DFT results

According to GFN1-xTB (tight binding), Al3GaAs4 (P-43m) has a V/N of 22.2 Å³ per atom.